Simulation summary

Within rev-vdW-DF2 with spin-orbit coupling, an AbA CaC AbA BcB AbA BcB-stacked 6-layer WS2 (stacking order: bottom → top, anions: uppercase) (remark: not checked against measurements) is found to have a mean electrostatic potential at layer 2's atoms minus layer 1's (from the bottom) of 67.9 mV, a mean electrostatic potential at layer 3's atoms minus layer 2's (from the bottom) of -60.1 mV, a mean electrostatic potential at layer 4's atoms minus layer 3's (from the bottom) of -59.7 mV, a mean electrostatic potential at layer 5's atoms minus layer 4's (from the bottom) of 59.0 mV and a mean electrostatic potential at layer 6's atoms minus layer 5's (from the bottom) of -67.9 mV.